Computed values

1. monoclinic HfO2 (P21/c), W on Hf's site, net spin 2 μB at charge -2 and 1 μB at charge -3, in a metastable form at charge -2: HSE06 (remark: one charge is never the lowest (negative U); the same atoms are lower as another defect; one vibration describes it poorly; the host also self-traps holes; such values missed their lab check) PL band width W(0 K) for hole capture by the -3 state 0.44 eV
2. 4H-silicon carbide, vacancy–vacancy defect pair (V_Si–V_Si), kk configuration on Si sites, total magnetic moment 2 μ_B for q = 0 and 3 μ_B for q = -1: HSE06 (remark: the same atoms are lower as another defect; the spin is unsure; may be a broken-symmetry spin state; such values missed their lab check) PL FWHM (0 K, electron capture, initial charge 0) 0.33 eV, PL band width W(0 K) for hole capture by the -1 state 0.41 eV